Computed values

Crystal; System; Functional; Remark; Change in the electron barrier on polarization switching (pointing away from the electrode minus toward it) [eV]; Effective screening length [Å]
a shorted capacitor of polar (Pca21) Hf0.5Zr0.5O2 (001) between W(110) electrodes; 8 cation planes thick, ordered alloy, bcc W strained to fit the film, abrupt single-domain model, polarization counted from cubic fluorite, with Al in place of all the outermost cations and 1/2 O removed for each outermost cation at its top interface, at the bottom electrode; r2SCAN+rVV10; "this method missed its lab check; includes any change in the interface's bonding"; -0.54; -0.045